When monoclinic AsTeSe (space group C2/m) is calculated with r2SCAN+rVV10 and r2SCAN, the average electronic permittivity ε<sub>el</sub> is 20.79. When B2 FeCo (space group Pm-3m) is calculated with r²SCAN, the orientation-averaged linear expansion coefficient α(300 K) is 8.0 ppm/K, the linear thermal expansivity α averaged over the range 300–1000 K is 8.5 ppm/K, the full-QHA average linear expansion coefficient α at 300 K is 8.3 ppm/K, the electronic contribution to the thermal expansion coefficient is -0.1 ppm/K, the average Gruneisen parameter at 300 K is 1.43 and the isochoric temperature derivative of pressure at 300 K is 4.7 MPa/K. We ran HSE06+SOC on electrons as charge carriers in zinc-blende cadmium selenide (space group F-43m) and found that its thermopower S with 1e+18 carriers/cm³ at 600 K is -307 uV/K and its thermopower S with 1e+19 carriers/cm³ at 600 K is -134 uV/K. We ran PBEsol+SOC on tetragonal Th<sub>2</sub>Pd (space group I4/mcm) and found that its λ<sub>ep</sub> is 0.66, its percentage of the electron-phonon coupling constant λ from the three lowest branches is 25 %, its superconducting T<sub>c</sub> is 2.0 K, its anisotropic T<sub>c</sub> is 2.1 K, its T<sub>c</sub>^McMillan is 2.2 K and its Allen–Dynes T<sub>c</sub> is 2.3 K. Measurements on it find a superconducting temperature of 0.85 K (C16). When La2CuCoO6 (space group R-3) is calculated with r2SCAN+U, the energy above the hull (EAH) is 3 meV per atom and the crystal density is 7.08 g/cc. When gittinsite (CaZrSi<sub>2</sub>O<sub>7</sub>) is calculated with r²SCAN, the second-order elastic constant C<sub>46</sub> is 23.6 GPa. We ran r²SCAN on monoclinic lithium azide (space group C2/m) and found that its Froehlich coupling parameter of the electron polaron is 5.67, its Fröhlich α (holes) is 6.50 and its average energy of the polar longitudinal-optic modes is 57 meV. We ran r²SCAN on Sc9Ni5Ge8 (space group Immm) and found that its phonon free energy at 50 K is 34 meV per atom, its phonon free energy at 100 K is 31 meV per atom, its phonon free energy at 200 K is 15 meV per atom, its phonon free energy at 298 K is -12 meV per atom, its phonon free energy at 600 K is -137 meV per atom and its phonon free energy at 1000 K is -362 meV per atom. We ran r²SCAN on monoclinic gadolinium pyrosilicate (space group P2<sub>1</sub>/c) and found that its one-dimensional rms displacement of Gd atoms at 0 K is 0.032 angstrom, its one-dimensional rms displacement of Si atoms at 0 K is 0.040 angstrom and its one-dimensional rms displacement of O atoms at 0 K is 0.059 angstrom. We ran r²SCAN on monoclinic magnesium iodate (space group P2<sub>1</sub>) and found that its average volume per atom is 14.9 Å3/atom. We ran r²SCAN on Sr3Ga3N5 (space group P-1) and found that its phonon free energy at 50 K is 56 meV per atom, its phonon free energy at 100 K is 54 meV per atom, its phonon free energy at 200 K is 42 meV per atom, its phonon free energy at 298 K is 22 meV per atom, its phonon free energy at 600 K is -78 meV per atom and its phonon free energy at 1000 K is -267 meV per atom. When pyrite-type palladium pernitride (space group Pa-3) is calculated with HSE06+SOC, the electrical conductivity per relaxation time σ/τ of the undoped material at 300 K is 2.4 ×10¹⁸ per Ω m s, the electrical conductivity per relaxation time σ/τ of the undoped material at 600 K is 24 ×10¹⁸ per Ω m s and the electrical conductivity per relaxation time σ/τ of the undoped material at 900 K is 62 ×10¹⁸ per Ω m s.